DFT results

DFT (r2SCAN) run on B6ClNa2O10Rb in P2_12_12_1 finished: mean Bader charge on rubidium atoms = 0.89 e, mean Bader charge on sodium atoms = 0.90 e, mean Bader charge on boron atoms = 2.43 e, mean Bader charge on oxygen atoms = -1.64 e, mean Bader charge on chlorine atoms = -0.86 e
DFT (r2SCAN) run on N4TiZr3 in R-3m finished: mean Bader charge on zirconium atoms = 1.99 e, mean Bader charge on titanium atoms = 1.80 e, mean Bader charge on nitrogen atoms = -1.94 e
DFT (r2SCAN) run on Ni9Zn2Sn in P4/mmm finished: mean Bader charge on nickel atoms = -0.14 e, mean Bader charge on zinc atoms = 0.32 e, mean Bader charge on tin atoms = 0.59 e
DFT (r2SCAN) run on Ti6MoRu in I4/mmm finished: mean Bader charge on titanium atoms = 0.57 e, mean Bader charge on molybdenum atoms = -1.33 e, mean Bader charge on ruthenium atoms = -2.07 e
DFT (r2SCAN) run on MgSn2 in R-3m finished: mean Bader charge on magnesium atoms = 1.51 e, mean Bader charge on tin atoms = -0.76 e
DFT (r2SCAN) run on Ti4PdIn5 in P4/mmm finished: mean Bader charge on titanium atoms = 0.86 e, mean Bader charge on palladium atoms = -0.59 e, mean Bader charge on indium atoms = -0.57 e
r²SCAN+U run on Cu4MnCl6F in F-43m finished: mean Bader charge on copper atoms = 0.80 e, mean Bader charge on manganese atoms = 1.47 e, mean Bader charge on chlorine atoms = -0.65 e, mean Bader charge on fluorine atoms = -0.78 e
DFT (r2SCAN) run on CaScAuZn in P4mm finished: mean Bader charge on calcium atoms = 1.34 e, mean Bader charge on scandium atoms = 1.55 e, mean Bader charge on gold atoms = -1.69 e, mean Bader charge on zinc atoms = -1.20 e
r²SCAN+rVV10 run on BaBiNa3Sb2Sr2 in Amm2 finished: mean Bader charge on sodium atoms = 0.77 e, mean Bader charge on barium atoms = 1.23 e, mean Bader charge on strontium atoms = 1.38 e, mean Bader charge on bismuth atoms = -2.12 e, mean Bader charge on antimony atoms = -2.09 e
DFT (r2SCAN) run on Ca6Cu2Sn7 in C2/m finished: mean Bader charge on calcium atoms = 1.37 e, mean Bader charge on copper atoms = -0.49 e, mean Bader charge on tin atoms = -1.03 e
DFT (r2SCAN) run on AcPt3Zn2 in P6/mmm finished: mean Bader charge on actinium atoms = 1.83 e, mean Bader charge on platinum atoms = -0.87 e, mean Bader charge on zinc atoms = 0.39 e
DFT (r2SCAN) run on Sc6WO12 in R-3 finished: mean Bader charge on scandium atoms = 2.12 e, mean Bader charge on tungsten atoms = 3.19 e, mean Bader charge on oxygen atoms = -1.32 e
DFT (r2SCAN) run on Ca5In2 in Ibam finished: mean Bader charge on calcium atoms = 1.23 e, mean Bader charge on indium atoms = -3.07 e
DFT (r2SCAN) run on AuMn2Ti3 in P4/mmm finished: mean Bader charge on titanium atoms = 1.11 e, mean Bader charge on manganese atoms = -1.00 e, mean Bader charge on gold atoms = -1.34 e
DFT (r2SCAN) run on Sc2Zr3 in R-3m finished: mean Bader charge on scandium atoms = 0.89 e, mean Bader charge on zirconium atoms = -0.60 e
DFT (r2SCAN) run on Dy7Ir2Te2 in Imm2 finished: mean Bader charge on dysprosium atoms = 1.24 e, mean Bader charge on iridium atoms = -2.81 e, mean Bader charge on tellurium atoms = -1.54 e
r²SCAN+rVV10 run on F14Hg9O2 in P-3 finished: mean Bader charge on mercury atoms = 1.29 e, mean Bader charge on oxygen atoms = -0.93 e, mean Bader charge on fluorine atoms = -0.70 e
r²SCAN+rVV10 run on C16H10O4 in P2_1/c finished: mean Bader charge on carbon atoms = 0.22 e, mean Bader charge on hydrogen atoms = 0.10 e, mean Bader charge on oxygen atoms = -1.14 e
DFT (r2SCAN) run on tetragonal YOF in P4/nmm finished: mean Bader charge on yttrium atoms = 2.28 e, mean Bader charge on oxygen atoms = -1.42 e, mean Bader charge on fluorine atoms = -0.86 e
r²SCAN+rVV10 run on Al2Cl8InRb in R-3 finished: mean Bader charge on rubidium atoms = 0.89 e, mean Bader charge on indium atoms = 0.85 e, mean Bader charge on aluminum atoms = 2.46 e, mean Bader charge on chlorine atoms = -0.83 e
r²SCAN+U run on BiFe2GaO6 in C2/c finished: mean Bader charge on bismuth atoms = 2.01 e, mean Bader charge on iron atoms = 1.88 e, mean Bader charge on gallium atoms = 1.91 e, mean Bader charge on oxygen atoms = -1.28 e
DFT (r2SCAN) run on LaNiPd in Immm finished: mean Bader charge on lanthanum atoms = 1.55 e, mean Bader charge on nickel atoms = -0.56 e, mean Bader charge on palladium atoms = -0.99 e
r²SCAN+U run on F9K5Pu in Cmc2_1 finished: mean Bader charge on potassium atoms = 0.89 e, mean Bader charge on plutonium atoms = 2.78 e, mean Bader charge on fluorine atoms = -0.80 e
DFT (r2SCAN) run on Ca3CrTa3N8 in R-3m finished: mean Bader charge on calcium atoms = 1.46 e, mean Bader charge on chromium atoms = 1.57 e, mean Bader charge on tantalum atoms = 2.58 e, mean Bader charge on nitrogen atoms = -1.71 e